HISS run on interstitial N near the interface of SiO2 on Si3N4, 3.1 Å into the amorphous Si3N4 from interface 1, bonded to 1 N + 2 Si at charge +1, bonded to 3 Si at charge -3, Fermi level at the VBM of amorphous Si3N4, against N2 molecules (remark: one site in one model; not checked against measurements) finished: defect formation energy in charge state +1 = 0.20 eV, defect formation energy in charge state 0 = 1.41 eV, defect formation energy in charge state -1 = 3.45 eV, defect formation energy in charge state -2 = 7.47 eV, defect formation energy in charge state -3 = 11.25 eV
optB86b-vdW on r2SCAN geometries run on HfB2 [P6/mmm], Re migration by the vacancy mechanism, on Hf's site, paired with a vacancy of Hf, rich limits set by the pure elements or spontaneous vacancies, ignoring other compounds (remark: the same calculation in r2SCAN missed its lab check; may not be converged with the cell's size; diffusion in real samples may be far faster) finished: Ea for diffusion, equilibrium cv, Hf-rich = 9.97 eV, Ea for diffusion, equilibrium cv, B-rich = 6.85 eV
r²SCAN run on amorphous In-Ga-Zn oxide (In:Ga:Zn = 2:3:1), O atom (bonded to 1 In and 2 Ga; to 2 In and 2 Ga without the defect; 3.85 Å from the defect) at an O vacancy (charge +2; the missing O was bonded to 2 In and 1 Ga; nearest metals In at 2.1 Å, In at 2.4 Å, Ga at 2.8 Å, Ga at 3.1 Å and Zn at 3.3 Å) (remark: such values missed their lab check; a learned potential made the glass; includes a lasting rearrangement of the glass) finished: nuclear quadrupole coupling constant C_Q of ¹⁷O = 4.94 MHz, asymmetry ηQ of the quadrupole coupling tensor = 0.66
r2SCAN molecular dynamics run on α-cristobalite SiO2(101) surface with 4.9 F atoms per nm², one impact of a neutral 25 eV Ar atom, incident along the normal, on a line that passes 0.67 Å from F 0.9 Å above the top and 1.21 Å from Si 0.6 Å below the top, slab at 0 K, depths below the host's highest atom, negative above it (remark: one trajectory, not a mean) finished: kinetic energy of the projectile at t = 1.2 fs = 25.00 eV, kinetic energy of the projectile at t = 7.1 fs = 24.85 eV, kinetic energy of the projectile at t = 13 fs = 23.23 eV, kinetic energy of the projectile at t = 20.4 fs = 12.84 eV, kinetic energy of the projectile at t = 31.6 fs = 7.28 eV, kinetic energy of the projectile at t = 42.7 fs = 6.88 eV
r2SCAN ΔSCF on r2SCAN+rVV10 geometries run on clean (001) face of TiSi2 in the C54 structure, N atom (bonded to C and W) of intact adsorbed W(NtBu)2(NMe2)2, coverage 0.64 per nm² (remark: its lab check passed, but had no case like this; the thin slab distorts; the surface is metastable, as it has a lower form; partly dissociated, with a bond stretched by over 18%; a bond of the surface opens) finished: N 1s core-level binding energy (CLBE, Fermi-level reference, aligned to one measured peak) = 396.54 eV
RPBE run on Mo [Im-3m], ordered alloy with Nb on 1 of 16 Mo sites, neutral Mo15Nb cell of symmetry Pm-3m finished: average lattice parameter a referred to the host unit cell = 3.185 angstrom
r2SCAN+rVV10 run on WF6 on the bare ruthenium (10-10) surface, coverage 1.09 per nm², intact finished: adsorption-induced deformation energy of the surface = 0.19 eV, adsorbate contribution to the deformation energy = 5.77 eV, interaction energy between the deformed adsorbate and the deformed surface = -8.52 eV, nonlocal dispersion contribution to the adsorption energy = -0.66 eV
BEEF-vdW on rescaled rev-vdW-DF2 geometries run on inward migration of atomic silicon at the (100) surface of copper, 1.7 Si atoms/nm², from its most stable site on the surface to that 2.15 to 4.3 Å deep (remark: not checked against measurements; a whole plane shifted sideways, so it may depend on the slab's size; the saddle leads to a state with a displaced host atom) finished: overall classical barrier height (ZPE excluded) = 2.09 eV
RPBE at r2SCAN's lattice run on alpha-SnO, N_O-In_Sn complex, charge -1, Cs symmetry, local vibrational mode: the highest of 2 (remark: its lab check passed, but had no case like this) finished: ν_harm = 568 cm^-1
r²SCAN run on hydroxylated monoclinic HfO2(001), with 7.6 bridging OH per nm², then modified (added HCl: 5.7 per nm²), recoil ejection of H2O from the surface, kick along the outward normal to the group H2O as a whole, which has 1 O-Hf bond to the surface and whose O lies 1.14 Å below the highest atom, 1.06 nm² cell at 0 K (remark: not checked against measurements) finished: energy cost of removing a neutral H2O group with both fragment and surface held rigid = 2.01 eV
rev-vdW-DF2 run on SiH3Cl adsorbed on Si-terminated CoSi2(111) precovered with 3.4 acac per nm², 1.49 nm² cell, acac: acetylacetonate (remark: this method missed its lab check on clean surfaces; the layer has a lower arrangement that the search missed) finished: Ead (negative = bound) = -0.23 eV
harmonic transition-state theory on optB88-vdW//rev-vdW-DF2 run on reaction SiCl4* → SiCl3* + Cl* on Si-terminated PtSi(011) (axes b < a < c) precovered with 5.1 Cl per nm², 1.58 nm² cell (remark: the same calculation in rev-vdW-DF2 missed its lab check on clean surfaces' barriers; the surface itself rearranges; the layer rearranges into a higher form than its reference, and a lower one may exist; the barrier may be too high, as the path starts above the reactants' lowest state) finished: lg(k_rev/s⁻¹) at 300 °C, site-normalised, unit coverages = 5.6
r2SCAN+rVV10 run on AlN(0001), with three F for every four top Al atoms, surface Al atom (bonded to 3 N and F; 1.8 Å below the adsorbate-free surface's top heavy atom) beside intact adsorbed H2O, coverage 1.00 per nm² (remark: the slab has an unscreened polarization field; a bond of the surface opens) finished: distance from Al to its nearest bonded N neighbour = 1.86 angstrom, largest bond length d(Al–N) = 1.94 angstrom, d_Al-F = 1.92 angstrom
r2SCAN on r2SCAN+rVV10 geometries run on dimerized (100) surface of Si0.5Ge0.5 with (2×1) periodicity and one hydrogen atom adsorbed on each dimer atom, adsorbed product of the step Si-H* + SiCl4 → Si-SiCl3* + HCl, coverage 0.82 per nm² (remark: one random arrangement of the alloy; the product may have lower forms) finished: E_vac(with adsorbate) − E_vac(without adsorbate) = 0.34 eV
binary-encounter-Bethe (BEB) theory on G0W0 levels//ωB97X-D3(BJ) run on gaseous NbF4(OiPr), name: tetrafluoro(isopropoxo)niobium (remark: not checked against measurements) finished: total electron-impact ionization cross section Q_ion(15 eV) = 0.529 Å², total electron-impact ionization cross section Q_ion(20 eV) = 3.77 Å², total electron-impact ionization cross section Q_ion(30 eV) = 9.50 Å², total electron-impact ionization cross section Q_ion(50 eV) = 15.2 Å², total electron-impact ionization cross section Q_ion(70 eV) = 17.3 Å², total electron-impact ionization cross section Q_ion(100 eV) = 18.0 Å²
HSE06 on r2SCAN geometries run on amorphous In-Zn oxide (In:Zn = 1:1), O atom (bonded to 2 In and 2 Zn; 3.63 Å from the defect) at an O vacancy (charge 0; the missing O was bonded to 3 In and 1 Zn; nearest metals Zn at 1.6 Å, In at 2.0 Å, In at 2.0 Å, In at 2.9 Å and In at 3.1 Å) (remark: such values missed their lab check; a learned potential made the glass) finished: nuclear quadrupole coupling constant C_Q of ¹⁷O = 2.06 MHz
r2SCAN ΔSCF on HSE06 geometries run on SiO2 on the (0001) and (000-1) surfaces of 4H-SiC, C atom (bonded to 3 Si at 1.85 to 1.86 Å and 1 Sb at 2.16 Å; bonded to the added Sb; 1.4 Å into the 4H-SiC from the interface at the Si face (0001) of 4H-SiC) at a Si dangling bond (backed by three C) with Sb in place of the Si (charge 0; 0.3 Å into the 4H-SiC from the interface at the Si face (0001) of 4H-SiC) in a stack (remark: atoms' shifts narrowly missed their lab check; one small model of the interface) finished: C 1s BE shift (reference: mean peak position inside defect-free 4H-SiC) = -0.18 eV
PW6B95-D3(BJ)//ωB97X-D3(BJ) run on post-reaction complex of the ligand exchange GeCl3CH3 + Al(CH3)3 → GeCl2(CH3)2 + Al(CH3)2Cl in the gas phase, singlet (remark: not checked against measurements) finished: 298 K enthalpy referenced to the isolated reactants = -156.0 kJ mol⁻¹
r2SCAN+rVV10 run on Mg_5 on clean TiC(100), lowest flat-lying form finished: min. d(Mg–Mg), intracluster = 2.86 angstrom, d_min to surface C = 2.16 angstrom, Hirshfeld net spin population N↑ − N↓ of the cluster = 0.5 μ_B, cluster–support adhesion energy, E_adh (gas-phase cluster fixed in the adsorbed geometry as reference, positive for binding) = 7.24 eV
HISS run on interstitial Ga near the interface of a-SiO2 on a-InGaZnO4 (interface model 2), 2.3 Å into the amorphous SiO2 from interface 2, bonded to 4 O at charge +3, bonded to 1 O at charge +1, Fermi level at the VBM of amorphous InGaZnO4, against α-Ga (remark: one site in one model; a hybrid's energy for a metal is a doubtful reference; not checked against measurements) finished: defect formation energy in charge state +1 = -2.59 eV
binary-encounter-Bethe (BEB) theory on G0W0 levels//ωB97X-D3(BJ) run on gaseous InMe(OAc), name: (acetato)(methyl)indium (remark: this method missed its lab check) finished: maximum of the total ionization cross section σ_ion(E) for electron collisions = 15.6 Å²
r2SCAN+rVV10 run on pristine palladium (111) substrate, O atom (bonded to Mo, and to Pd of the surface) of intact adsorbed MoO2Cl2, coverage 0.95 per nm² (remark: at best metastable, as a reacted form is lower) finished: d_O-Mo = 1.73 angstrom, d(O–Pd_surf) = 2.24 angstrom, vertical distance above the highest heavy atom of the adsorbate-free surface = 2.3 angstrom
RPBE//rev-vdW-DF2 run on RuCl3 adsorbed on Al/Ru-terminated RuAl(110) (remark: the same calculation in rev-vdW-DF2 missed its lab check on binding energies; some starts fell apart, so it may be short-lived) finished: harmonic ΔG_ads at 200 °C, 10 Pa = -1.65 eV, harmonic ΔG_ads at 300 °C, 10 Pa = -1.35 eV, harmonic ΔG_ads at 400 °C, 10 Pa = -1.05 eV
PBE0-D3(BJ)//ωB97X-D3(BJ) run on IrH(PF3)3 + HCl → IrH2Cl(PF3)3 (gas phase, oxidative addition) (remark: the same calculation in ωB97M-V missed its lab check on activation energies) finished: Δ‡H at 298 K (singlet PES, referenced to separated reactants) = -9.3 kJ mol⁻¹
optB88-vdW//rev-vdW-DF2 run on reaction Pt(MeCp)(CH3)3* → Pt(cyclo[C(CH2)CHCHCHCH])(CH3)3* + H* on Pt(111) (remark: the same calculation in rev-vdW-DF2 missed its lab check) finished: forward activation barrier from the adsorbed reactant = 0.84 eV, transition-state energy referenced to the vapour-phase reactant = -0.65 eV
HSE06 on r2SCAN geometries run on amorphous gallium zinc oxide with an atomic Ga:Zn ratio of 2:1, O atom (bonded to 3 Ga; 2.65 Å from the defect) at an O vacancy holding one H (charge +1; as H on metal; the missing O was bonded to 2 Ga and 1 Zn; nearest metals Zn at 1.9 Å, Ga at 2.0 Å, Ga at 2.5 Å, Ga at 3.1 Å and Ga at 3.2 Å) (remark: such values missed their lab check; a learned potential made the glass) finished: nuclear quadrupole coupling constant C_Q of ¹⁷O = 6.96 MHz
RPBE//rev-vdW-DF2 run on Si3H8* + F* → SiH3SiH2SiH2* + HF* at the Si-terminated (10-12) facet of NbSi2 with 16.3 F per nm² already preadsorbed, 1.53 nm² cell (remark: the surface itself rearranges; the layer rearranges into a lower form than its reference; it may split as it lands; the layer rearranges into a higher form than its reference, and a lower one may exist; the layer has a lower arrangement that the search missed; may include a further rebuilding of the surface) finished: activation barrier from reactants adsorbed at infinite separation = 1.94 eV
HSE06 on r2SCAN geometries run on a-In–Ga–Zn–O with cation ratio In:Ga:Zn = 3:2:1, O atom (bonded to 2 In and 1 Ga; 3.70 Å from the defect) at an O vacancy (charge +2; the missing O was bonded to 2 In, 1 Ga and 1 Zn; nearest metals In at 2.3 Å, In at 2.3 Å, Ga at 2.3 Å, Zn at 2.4 Å and Ga at 3.6 Å) (remark: such values missed their lab check; a learned potential made the glass; includes a lasting rearrangement of the glass) finished: nuclear quadrupole coupling constant C_Q of ¹⁷O = 3.43 MHz
r2SCAN+rVV10 on rescaled rev-vdW-DF2 geometries run on substitutional Nb at the Ir site 0.8 Å below the Si-terminated IrSi(011) surface, axes b < a < c (remark: the same calculation in rev-vdW-DF2 missed its lab check on pure metals) finished: substitutional energy of Nb at the Ir site (μ_Nb and μ_Ir from the pure solids) = 0.93 eV, segregation energy relative to the equivalent site 3.5 Å below the surface (negative if this site is favored) = 0.17 eV
DD-r2SCAN + one-dimensional multiphonon theory with HSE06 coupling run on rutile (TiO2), point defect Au_Ti, net spin 1 μB at charge -2 and 0 μB at charge -3, in a metastable form at charge -2 (remark: depends on the cell's size; a lower state was found; such values missed their lab check badly, and real capture can be far faster) finished: direct nonradiative multiphonon electron capture cross section at T = 300 K, initial charge state -2 = 5.9e-16 cm²
r2SCAN + Landauer transport run on N-decorated Σ3(111)/[1-10] coherent twin GB in fcc-Ir, interstitial, 1.3 solute atoms per nm² (remark: this method missed its lab check on pure metals' clean boundaries; may not be converged) finished: segregation-induced change in GB specific resistance = 0.0792 fΩ m², specific resistance = 0.177 fΩ m², mean electron reflection probability = 25.1 %, areal Landauer conductance = 1.417 ×10¹⁵ S/m²
HISS run on interstitial H near the β-Ga2O3(010)/a-SiO2 interface, 0.6 Å into the amorphous SiO2 from interface 2, bonded to 1 O at charge +1, bonded to 1 Ga at charge -1 (remark: one site in one model; a metastable level in HSE06; the same calculation in HSE06 missed its lab check) finished: charge transition level (CTL) 0/-1 with the β-Ga2O3 VBM set to zero = 2.18 eV